First-principles data

A full inhibitor layer of (dimethylamino)trimethylsilane (bound by SiMe3(NMe2) → SiC5H14N* + ½ H2) on pristine Cu(100) (1.01 nm² slab cell, inhibitor loading 2.0 molecules/nm²) was studied in r²SCAN+rVV10 (remark: the full layer is unfavourable at 200 °C and 100 Pa), where its mean C-Cu bond length to the surface equals 2.10 Å, its mean N-Cu bond length to the surface equals 2.19 Å, its mean qB of the largest adsorbed fragment of each molecule equals -0.41 e and its Δμz of the cell relative to the uninhibited surface, with z along the outward normal and positive meaning positive end outward equals 0.78 e Å.